r2SCAN gives Ge1 Te1 Ti1 (P4/nmm, No. 129) an incompressibility of 41 GPa.
DD-RSH-CAM with spin-orbit coupling predicts that As₂Se₅ (arsenic pentaselenide) (Fdd2, No. 43) has a theoretical energy by which the lowest direct gap exceeds the band gap with the DD-RSH-CAM functional of 0.07 eV.
r2SCAN with spin-orbit coupling gives As1 Bi1 F4 Pb2 (P3m1, No. 156) a r²SCAN spin-splitting energy ΔE at the CBM of 136 meV, a r²SCAN linear spin-splitting constant α_CBM of 2.23 eV Å, a relative weight of the Rashba component in the r2SCAN conduction-band-edge spin texture of 100 %, a uniaxial spin fraction at the CB edge (r2SCAN) of 50 %, an overall single-axis fraction of the CBM spin texture (r2SCAN) of 50 % and a r2SCAN VBM valley splitting of 0.000 meV.
Boltzmann equation in r2SCAN predicts that Cu2ZnSiTe4 (I-4) (temperature: 300) has a directionally averaged lattice thermal conductivity κ_L at room temperature from the r2SCAN phonon BTE of 7.66 W/m-K, a r2SCAN BTE phonon thermal conductivity κ_ph in the direction of poorest heat conduction at room temperature of 7.49 W/m-K, a max/min LTC anisotropy at room temperature (DFT-r2SCAN + BTE) of 1.03, an average frequency-normalised phonon linewidth at room temperature (Boltzmann transport, r2SCAN) of 1.20 % and a relative coherence contribution to the lattice thermal conductivity at room temperature (BTE, r2SCAN) of 1.00 %.